orthorhombic W$_2$TaHfSi$_2$ (#42) was studied in PET-OMat-S (machine-learned potential), where its shear modulus (Hill average) equals 104.5 GPa, its Young's modulus (Hill average) equals 270.8 GPa, its Poisson's ratio (Hill average) equals 0.295, its longitudinal speed of sound in a polycrystal equals 5.121 km/s, its transverse speed of sound in a polycrystal equals 2.760 km/s and its elastic Debye temperature equals 365.6 K.
Within HSE06 hybrid DFT, orthorhombic NiC (#63) is found to have an energy of formation of 0.6 eV per atom.
tetragonal InTlHf$_2$Sc$_4$ (#123) (superlattice, 2/2 stacking) was studied in HSE06 hybrid DFT, where its density of states within about 0.4 eV of the Fermi level equals 0.771 states/eV per atom.
Within HSE06 hybrid DFT, tetragonal Ru$_2$ZrSiGe (#123) (superlattice, 1/1 stacking) is found to have an energy of formation of -0.8 eV per atom.
Within HISS, rhombohedral Sc$_4$CdMgO$_2$ (#166) (superlattice, 1/1 stacking) is found to have a volume of 17 Å³ per atom.
Within r2SCAN meta-GGA, monoclinic IrPdTi$_2$SiGe (#4) (superlattice, 2/2 stacking) is found to have a density of 9.160 g/cm³, a mean distance to the nearest neighbour of 2.499 Å, a lattice constant a of 6.340 Å, a lattice constant b of 7.421 Å, a lattice constant c of 7.630 Å and a β of the conventional cell of 90.03 °.
Within r2SCAN meta-GGA, Ca4Zn2Al (R-3m) is found to have a density of states within about 0.4 eV of the Fermi level of 0.629 states/eV per atom.
Within PET-OMAD-S (machine-learned potential), Cs3RbK2Bi2 (P3m1) is found to have an elastic constant C44 of 4.74 GPa, a Poisson's ratio (Hill average) of 0.243, a longitudinal speed of sound in a polycrystal of 2.059 km/s, a transverse speed of sound in a polycrystal of 1.200 km/s and an elastic Debye temperature of 107.6 K.
Within optB86b-vdW+SOC, orthorhombic SnVO$_4$ (#65) (superlattice, 1/1 stacking) is found to have a largest spin moment on one atom of 0.994 μB and a largest orbital moment on one atom, in size of 0.031 μB.
Within r2SCAN meta-GGA, orthorhombic Cu$_2$CaBaAsSb (#25) (superlattice, 2/2 stacking) is found to have a density of 5.623 g/cm³, a mean distance to the nearest neighbour of 2.748 Å, a lattice constant a of 4.388 Å, a lattice constant b of 8.840 Å, a lattice constant c of 15.26 Å and a mean distance from Ca to its 12 nearest neighbours of 3.331 Å.
tetragonal Ni$_2$YGe$_2$ (#129) was studied in r²SCAN-L, where its density of states within about 0.4 eV of the Fermi level equals 0.546 states/eV per atom.
Within HSE06 hybrid DFT, VRu3 (Pm-3m) is found to have a volume of 13 Å³ per atom.
Within r2SCAN meta-GGA, tetragonal Al$_3$Rh$_2$Mo (#123) is found to have a net moment of 0.1 μB per atom.
La2Ni2Sn2SiGe (Amm2) (1 + 1 superlattice) was studied in r2SCAN meta-GGA, where its density of states within about 0.4 eV of the Fermi level equals 0.391 states/eV per atom.
tetragonal AgTlS (#129) was studied in rev-vdW-DF2, where its energy of formation equals -0.3 eV per atom. Measurements on AgTlS (phase not stated) find a formation enthalpy of -73.3 kJ/mol (298 K, EMF).
orthorhombic Ag$_6$Cu$_4$ScZr (#31) (superlattice, 2/2 stacking) was studied in MACE-MPA-0 (machine-learned potential), where its bulk modulus equals 105 GPa.
Within DFT (PBEsol), hexagonal PbTe (#194) is found to have a calculated band gap of 0.0 eV. When PbTe (phase not stated) is measured, the band gap is 0.31 eV (298 K, direct, at L point).
rock-salt YN was studied in PET-OMat-S (machine-learned potential), where its longitudinal speed of sound in a polycrystal equals 7.336 km/s, its transverse speed of sound in a polycrystal equals 4.526 km/s and its elastic Debye temperature equals 606.2 K.
Within DFT (PBEsol), TaNb2WGa2 (P4mm) (1 + 1 superlattice) is found to have a density of states within about 0.4 eV of the Fermi level of 0.683 states/eV per atom.
Within DFT (PBEsol), Ca2CuZn4Ge3 (P-4m2) is found to have an energy of formation of -0.3 eV per atom.
Within EV93, Ag2CuNi (Cmmm) (1 + 1 superlattice) is found to have a density of states within about 0.4 eV of the Fermi level of 0.666 states/eV per atom.
Within MACE-MPA-0 (machine-learned potential), SnPbBiSbO4Cl2 (Amm2) (1 + 1 superlattice) is found to have a bulk modulus of 36 GPa.
AlB2-type NbB$_2$ was studied in BEEF-vdW, where its volume equals 9 Å³ per atom.
monoclinic TiHfI$_5$Br (#8) (superlattice, 1/1 stacking) was studied in HSEsol (remark: doubtful), where its largest spin moment on one atom equals 1.389 μB.
Within r2SCAN meta-GGA, tetragonal SnGeS$_4$ (#82) (superlattice, 1/1 stacking) is found to have a volume of 26 Å³ per atom.
Within BEEF-vdW, a sheet of GaTeSiAs (two layers, turned 180°, Te over Si) (remark: doubtful) is found to have an electron affinity of 4.7 eV.
orthorhombic Cd$_2$HgMgSe$_4$ (#17) (superlattice, 2/2 stacking) was studied in HSE06 hybrid DFT, where its mean distance from Hg to its 4 nearest neighbours equals 2.671 Å.
tetragonal InHfN$_2$ (#123) (superlattice, 3/3 stacking) was studied in DFT (PBEsol), where its volume equals 12 Å³ per atom.
Within PET-OMat-S (machine-learned potential), trigonal SnIr$_2$Ge (#164) (superlattice, 4/4 stacking) is found to have a volume of 18 Å³ per atom.
SrPbH2O2ClBr (P3m1) (2 + 2 superlattice) was studied in MACE-MPA-0 (machine-learned potential), where its energy of formation equals -1.7 eV per atom.
Hf2RuRh (P4/mmm) (2 + 2 superlattice) was studied in DFT (PBEsol), where its energy of formation equals -0.8 eV per atom.
rhombohedral WNbS$_4$ (#166) (superlattice, 1/1 stacking) was studied in DFT-LDA (remark: doubtful: it includes the strain energy of another functional's geometry), where its energy of formation equals -1.0 eV per atom.